First-principles data

formula, space group, case, theory, remark, result, experiment
Ni3Se4O10Cl2, C2/m, "Fe substituting for Ni (site 1 of 2), 11.1% Fe", HSE06, not the ground state, unit-cell edge length a 7.353 Å; unit cell dimension b 13.90 Å; cell length c 5.832 Å; average distance from the impurity site to the 4 nearest atoms 2.144 Å; atomic volume change ΔΩ/Ω0 0.775 %, -
rhombohedral indium bismuth telluride InBiTe2, R-3m, "(11-20) surface, 9.0 Å film", v2-sregTM, -, ionization potential 4.2 eV, -
orthorhombic lanthanum silver zinc germanide La2AgZn4Ge3, C222, "Sn-on-Ge substitution (4-fold site), 1 in 9", PBEsol, -, substitutional energy -0.1 eV, -
Ca4Ag16BiSb3, P-43m, -, r2SCAN, -, volume per atom 21 Å3/atom, -
tetragonal gallium monophosphide (GaP), P4_2/mnm, "(001) surface, 7.7 Å film", LDA, doubtful: it includes the strain energy of another functional's geometry, surface energy γ 0.9 J/m^2, "GaP (zinc-blende, F-43m): surface energy 1.9 J/m² ((110) face)"
monoclinic In3P2As, C2, -, PBEsol, without LO-TO splitting, top zone-centre optical mode 326 cm-1, -
cubic rhodium cobalt nitride RhCo3N, Pm-3m, "C-on-N substitution, 1 in 8", PBEsol, doubtful, M_tot per cell 45.74 Bohr magnetons, -
hexagonal tantalum ruthenium germanide TaRuGe, P-6m2, -, PBEsol, -, bulk modulus K 240 GPa, -
BaSrO2, P-6m2, "(11-20) surface, 7.3 Å film", r2SCAN, -, mean distance to the closest neighbouring atom 2.444 Å; distance between the top and bottom atomic planes of the slab 5.880 Å; shortest interatomic distance d_min 2.404 Å, -
monoclinic cadmium mercury sulfide CdHg2S3, Cc, "(010) surface, 12.4 Å film", HSE06, -, ionization potential 6.2 eV, -
trigonal Sr6Pt2Pd intermetallic, P-31m, -, HSE06, doubtful: it includes the strain energy of another functional's geometry, formation energy per atom -0.6 eV per atom, -
monoclinic Pd2Au6Al intermetallic, C2/m, "(110) surface, 5.8 Å film", r2SCAN, -, WF 4.7 eV, -